## Sn2SiGe3 (P3m1)
DFT (PBEsol) results
lowest zone-center optical phonon frequency (negative if imaginary): 40.24 cm^-1

## BSi2P (I-42d)
DFT (PBEsol) results
lowest zone-center optical phonon frequency (negative if imaginary): 195.2 cm^-1
lattice thermal conductivity at 300 K, averaged over x, y and z: 140.3 W/(m·K)
in-plane (⊥ c) lattice thermal conductivity at 300 K: 140.1 W/(m·K)
κ_L,c(300 K): 140.7 W/(m·K)
orientation-averaged phonon thermal conductivity at 300 K for isotopically pure material: 149.8 W/(m·K)